DFT results

| Crystal | Symmetry | System | measured | Method | Remark | Result |
|---|---|---|---|---|---|---|
| Pd5CdP | P4/mmm | - | - | DFT-PBEsol | - | density of states within about 0.4 eV of the Fermi level 0.422 states/eV per atom |
| ordered Cd0.8Zn0.2S | R3m, rhombohedral | (11-20) surface plane, d_slab = 8.1 Å | - | HISS | - | calculated smallest direct gap 3.205 eV |
| Y8CoIn3 | P63mc, hexagonal | neutral yttrium self-interstitial, 24-atom supercell, referenced to the pure elements | - | DFT (LDA) | doubtful: it includes the strain energy of another functional's geometry | defect formation energy 2.17 eV |
| La2IrAgZn | P-1, triclinic | - | - | r²SCAN+SOC | - | density of states within about 0.4 eV of the Fermi level 0.651 states/eV per atom |
| MgZn3Ge2O8 | R-3m, rhombohedral | - | - | vdW-DF-C09 | - | mean electron mass 0.24 electron masses |
| CsGaSe2 | C2, monoclinic | phosphorus atom occupying a selenium lattice site (6-fold site), site fraction 1/16 | - | DFT-PBEsol | - | lattice constant a 12.79 Å; lattice constant b 7.564 Å; lattice constant c 6.251 Å; mean distance from the doped site to its 2 nearest neighbours 2.352 Å; change in volume per atom -0.451 % |
| NaBeP | P-6m2, hexagonal | (11-20) surface plane, d_slab = 3.7 Å | - | DFT-PBEsol | - | electron affinity 2.41 eV |
| Ag8Cu | R-3 | (0001) surface, 13.8 Å film | - | hybrid DFT (HSE06) | - | calculated band gap 0.00 eV |
| geikielite (MgTiO3) | R-3 | (10-11) surface, 8.3 Å film | bulk MgTiO3 (R-3): band gap = 3.7 eV (298 K) | HISS | - | calculated band gap 5.86 eV |
| Fe3PtPdNi3 | P4mm, tetragonal | - | - | PBEsol+DMFT | - | largest lasting moment of a d shell in the paramagnet 2.643 μB; largest instantaneous moment of a d shell 2.831 μB |
| HfZrTi2Si8 | Pm, monoclinic | tantalum atom occupying a titanium lattice site (site 1 of 2), site fraction 1/4 | - | DFT (r2SCAN) | - | density of states within about 0.4 eV of the Fermi level 0.311 states/eV per atom |
| YNbN2 | Pnma, orthorhombic | - | - | DFT-PBEsol | - | energy of formation -1.59 eV per atom |